Task: estimate the HSE06+D3(BJ) result for C$_2$H$_6$I$_5$SeTa (Cmc2$_1$, No. 36) (remark: doubtful: it includes the strain energy of another functional's geometry).
Answer: energy of formation -0.43 eV/atom

Q: What does r2SCAN give for SrScAlSe4 (P4/nbm)?
A: The energy of formation is -1.70 eV/atom.

Task: estimate the PBEsol result for BaAsO$_3$ (Fm$\bar{3}$m, No. 225).
Answer: energy of formation -1.94 eV/atom

Task: estimate the PET-OMat-S (machine-learned potential) result for Al$_2$WTi$_3$ (P4/mmm, No. 123).
Answer: energy of formation -0.31 eV/atom

Q: What does PET-MAD-S 1.6 (machine-learned potential) give for ThSi2-type YSi$_2$ (I4$_1$/amd, No. 141)?
A: The energy of formation is -0.57 eV/atom.

Q: What does r2SCAN give for Pd$_3$Ir$_4$V (I4/mmm, No. 139)?
A: The energy of formation is -0.10 eV/atom.

Q: What does PBE give for Zr2Mn3Sb4 (P2/m)?
A: The energy of formation is -0.21 eV/atom.

Q: What does r2SCAN give for NiRh$_4$Zr$_3$ (P4/mmm, No. 123)?
A: The energy of formation is -0.66 eV/atom.

Task: estimate the PBEsol result for YAu2Al2 (I4/mmm).
Answer: energy of formation -0.74 eV/atom

Q: What does r2SCAN give for Al$_2$In$_4$PSb$_5$ (P3m1, No. 156)?
A: The energy of formation is -0.21 eV/atom.

Task: estimate the r2SCAN result for Cs2MgSi (Cmcm) (remark: doubtful: it includes the strain energy of another functional's geometry).
Answer: energy of formation 0.00 eV/atom

Q: What does MACE-MPA-0 (machine-learned potential) give for RuBiK$_2$O$_6$ (Fm$\bar{3}$m, No. 225)?
A: The energy of formation is -1.28 eV/atom.

Q: What does LDA give for NbFe4Co (F-43m) (remark: doubtful: it includes the strain energy of another functional's geometry)?
A: The energy of formation is -0.10 eV/atom.

Q: What does SCAN+rVV10 give for Pt$_3$ZrSSe$_7$ (Cm, No. 8) (remark: doubtful: it includes the strain energy of another functional's geometry)?
A: The energy of formation is -0.73 eV/atom.

Task: estimate the LDA result for Ta$_2$LaGe$_2$ (I4/mmm, No. 139) (remark: doubtful: it includes the strain energy of another functional's geometry).
Answer: energy of formation -0.54 eV/atom

Task: estimate the SevenNet-l3i5 (machine-learned potential) result for NbSi$_3$C$_4$ (R3m, No. 160).
Answer: energy of formation -0.09 eV/atom

Task: estimate the PBEsol result for Ga$_7$Ge$_5$ (Cm, No. 8).
Answer: energy of formation 0.07 eV/atom

Task: estimate the RPA@PBEsol result for CoIr (Pm$\bar{3}$m, No. 221) (remark: not the ground state; doubtful: it includes the strain energy of another functional's geometry).
Answer: energy of formation 0.22 eV/atom

Task: estimate the SevenNet-l3i5 (machine-learned potential) result for Mo2TaS6 (C2/m) (remark: doubtful: it includes the strain energy of another functional's geometry).
Answer: energy of formation -0.80 eV/atom

Q: What does PET-MAD-S 1.6 (machine-learned potential) give for Rh$_5$ScSb (P4/mmm, No. 123)?
A: The energy of formation is -0.39 eV/atom.

Task: estimate the LDA result for Sn$_2$InAg$_3$ (P6/mmm, No. 191) (remark: doubtful: it includes the strain energy of another functional's geometry).
Answer: energy of formation 0.05 eV/atom

Task: estimate the r2SCAN result for CdGa2Te4 (P-42m).
Answer: energy of formation -0.45 eV/atom

Task: estimate the optPBE-vdW result for Sr3Ag2Zn2Sb4 (P-3m1).
Answer: energy of formation -0.65 eV/atom

Task: estimate the TM result for ZnRhSr$_2$ (P2$_1$/m, No. 11) (remark: doubtful: it includes the strain energy of another functional's geometry).
Answer: energy of formation -0.18 eV/atom

Q: What does PET-OMAD-S (machine-learned potential) give for ordered Ga$_{0.4}$Al$_{0.6}$As (Cm, No. 8)?
A: The energy of formation is -0.38 eV/atom.

Task: estimate the PBEsol result for SnTiO3 (I4/m).
Answer: energy of formation -2.42 eV/atom

Task: estimate the PET-OMat-S (machine-learned potential) result for TiMoCo3Ga3 (P-4m2).
Answer: energy of formation -0.18 eV/atom

Q: What does r2SCAN give for AlAgSe$_2$ (Ibam, No. 72)?
A: The energy of formation is -0.68 eV/atom.

Q: What does MACE-MPA-0 (machine-learned potential) give for Ir$_5$Fe$_2$ (Immm, No. 71) (remark: not the ground state)?
A: The energy of formation is -0.03 eV/atom.

Task: estimate the r2SCAN result for Lu3IrO6 (R-3).
Answer: energy of formation -3.07 eV/atom

Task: estimate the HSE06+D3(BJ) result for C$_3$H$_6$O (P2$_1$/c, No. 14) (remark: doubtful: it includes the strain energy of another functional's geometry).
Answer: energy of formation -0.31 eV/atom

Q: What does r2SCAN give for ordered YAl$_{1.5}$In$_{0.5}$N$_3$ (P1, No. 1) (remark: doubtful: it includes the strain energy of another functional's geometry)?
A: The energy of formation is -1.32 eV/atom.